First-principles data

Ti3Cu2Al2 (I4mm), Pt substituting for Cu (site 2 of 2), 25% Pt | optB86b-vdW | electronic density of states near the Fermi level (within about 0.4 eV): 0.763 states/eV per atom
1T-hafnium disulfide (P-3m1), sheet, thickness of 2 layers | rev-vdW-DF2 | cleaving energy: 0.36 J/m^2
WSiC2 (P63mc), Ga substituting for Si, 1 in 8 | PET-OMAD-S (machine-learned potential) | substitution energy E$_{sub}$: 1.26 eV
MoO$_{11}$Ta$_{2}$W (R3m) | PBE+D3(BJ) (remark: doubtful) | directionally averaged hole effective mass (harmonic mean): 2.420 mₑ
iridium(III) bromide (C2/m), sheet, thickness of 2 layers | PBE+D3(BJ) | electron affinity χ: 4.04 eV
GeSi$_{3}$ (Cmcm), neutral Si-on-Ge antisite defect, Si-rich environment, 32 atoms per supercell | GGA-PBEsol (remark: doubtful) | defect formation energy: 0.02 eV
γ-CuTi, (0 0 1) face, 11.8 Å thin film | GGA-PBEsol | electronic density of states near the Fermi level (within about 0.2 eV): 1.096 states/eV per atom
Si2GeN4 (Imma) | PBE+D3 (remark: doubtful: it includes the strain energy of another functional's geometry) | Ge$_{3}$N$_{4}$–Si$_{3}$N$_{4}$ mixing energy (Fd-3m endmembers as reference): 72.19 meV per atom
NiCu3 (Pmmm) | GGA-PBE | cell length a: 2.550 Å | b-axis length: 3.577 Å | lattice constant c: 5.108 Å | mass per unit volume: 8.885 g/cm3 | avg. NN distance r$_{NN}$: 2.527 Å | shortest interatomic contact: 2.514 Å
Rh2As (Fm-3m), neutral As-on-Rh antisite, 24-atom cell, As-rich | GGA-PBEsol | defect formation energy: 1.50 eV
Pb$_{3}$S$_{2}$Se (C2/m), (1 0 0) face, 12.9 Å thin film | HSE | computed bandgap energy: 1.58 eV
CuIr (P-6m2), neutral missing Cu atom, Ir-rich environment, 36 atoms per supercell | GGA-PBEsol | defect formation energy: 1.58 eV